DFT results

Rb$_{2}$SnO$_{2}$(100) (#19), 11.8 Å thick layer / PET-OMat-S (machine-learned potential) / surface energy 0.07 J/m2
NiAs-type FeTe(11$\bar{2}$0), 6.0 Å thick layer / GGA-PBEsol / surface energy 0.98 J/m2
ZrN (P63/mmc), (10-10) surface, 11.0 Å film / PET-OMAD-S (machine-learned potential) / surface energy 2.14 J/m2
Li2Mg (Cmcm), (100) surface, 9.8 Å film / r2SCAN+D3(BJ) / surface energy 0.74 J/m2